Compound, Space group, Method, Remark, Result
MgTe2O5(010) with a platinum monogermanide (011) overlayer, -, r2SCAN+rVV10 with HSE06 band edges, this method failed a lab check: a barrier's change between two metals on one substrate, φBn 1.07 eV; φBp 2.20 eV
R-3m NaHF2(11-20) on P63/mmc MoSe2(0001), -, r2SCAN+rVV10 with HSE06 band edges, -, valence-band offset (NaHF2 minus MoSe2) -4.49 eV; conduction-band offset (NaHF2 minus MoSe2) 3.52 eV
P213 CoSi(110) on F-43m GaSb(110), -, r2SCAN+rVV10 with HSE06 band edges, this method failed a lab check: a barrier's change between two metals on one substrate, φBn 0.401 eV; φBp 0.214 eV
AlSn on a-Al2O3, -, r2SCAN meta-GGA, a learned potential made the glass, work function of the metal surface exposed by separating the interface 4.22 eV; rigid work of separation 1.19 J m⁻²
Fm-3m SnTe(110) on F-43m YPtSb(110), -, r2SCAN+rVV10 with HSE06 band edges, -, valence-band offset (SnTe minus YPtSb) -0.242 eV; conduction-band offset (SnTe minus YPtSb) -0.630 eV
FeNi on amorphous SiO2, -, r2SCAN with HSE06 band edges, a learned potential made the glass; doubtful, φBp 4.88 eV
silicon(100) with an AlInAs2(001) [zincblende (100)] overlayer, -, r2SCAN+rVV10 with HSE06 band edges, -, valence-band offset (AlInAs2 minus Si) -0.555 eV; conduction-band offset (AlInAs2 minus Si) -0.273 eV
zinc(0001) deposited on aluminum fluoride (01−12), -, r2SCAN+rVV10, this method failed a lab check: a work of adhesion's change between two substrates, equilibrium wetting angle θeq 124 degrees
LiPb(11-20)/SrIn2P2(0001), -, r2SCAN+rVV10, -, closest atomic contact across the interface 2.91 Å; potential step due to the interface dipole -0.706 eV
bismuth oxychloride/zirconium disulfide bilayer, -, HSE06 with r2SCAN's spin-orbit shift, -, theoretical bandgap of ZrS2 1.98 eV; theoretical bandgap of BiOCl 3.51 eV
indium(101)/LiGa(111), -, r2SCAN+rVV10, -, work of separation 1.08 J m⁻²; closest atomic contact across the interface 2.75 Å; contact potential difference Φ(In) − Φ(LiGa) 0.839 eV
samarium on a gallium antimonide (110) substrate, -, r2SCAN with HSE06 band edges, this method failed a lab check: a barrier's change between two contacts on one III–V crystal; this method failed a lab check: a barrier's change between two nitrides or other such compounds on Si or Ge; 4f levels left out, φBn 0.297 eV; φBp 0.240 eV
HfTi3, P63/mmc, r2SCAN meta-GGA, -, mean atomic volume 18.6 Å³/atom
Zr3AlC2 MAX phase, P63/mmc, r2SCAN meta-GGA, -, bulk modulus B0 150 GPa
BeZnGe2As4, I-4, r2SCAN meta-GGA, -, total magnetic moment per atom 0.00 μB/atom
AlGaN2(100) [wurtzite (11-20)]/Cu3VS4(100), -, r2SCAN+rVV10, -, work of separation 1.05 J m⁻²; closest atomic contact across the interface 1.88 Å; potential step due to the interface dipole 0.201 eV
"calcium stannate/LaAlxSc1−xO3 (x = 0.5) heterojunction, (001) orientation, at the in-plane lattice constant of BaTiO3", -, a dielectric-dependent hybrid + spin-orbit coupling, -, valence-band offset (CaSnO3 minus LaAl0.5Sc0.5O3) -0.789 eV; theoretical bandgap of CaSnO3 4.80 eV; theoretical bandgap of LaAl0.5Sc0.5O3 6.23 eV
ruthenium(10-11)/zinc hexafluorostannate (01-12), -, r2SCAN+rVV10, -, closest atomic contact across the interface 2.21 Å; potential step due to the interface dipole -0.850 eV
SrNb4O6(001)/KGa3(112), -, r2SCAN+rVV10, this method failed a lab check: work of separation, work of separation 1.17 J m⁻²
magnesium bismuthate (110) with an indium(110) overlayer, -, r2SCAN+rVV10 with HSE06 band edges, this method failed a lab check: a barrier's change between two metals on one substrate, φBn -1.26 eV; φBp 2.33 eV
Cu3Al(100)/tantalum(110), -, r2SCAN+rVV10, -, work of separation 4.23 J m⁻²; closest atomic contact across the interface 2.68 Å; contact potential difference Φ(Cu3Al) − Φ(Ta) -0.0221 eV
platinum diselenide/MoxW1−xSe2 (x = 0.5) bilayer, -, r2SCAN+rVV10 with HSE06 band edges, -, conduction-band offset (PtSe2 minus Mo0.5W0.5Se2) -0.400 eV
Fm-3m VN(100) on P4/nmm Bi2OS2(001), -, r2SCAN+rVV10, this method failed a lab check: work of separation, work of separation 0.893 J m⁻²
Fm-3m Ag(110) on F-43m CuBr(110), -, r2SCAN+rVV10, -, closest atomic contact across the interface 2.68 Å; potential step due to the interface dipole -0.698 eV